## Zn₄SeSTe₂ in I-4
DFT-r2SCAN results
E_mix (ref. Zn₂SeTe and Zn₂STe, both I-42d): 1.221 meV per atom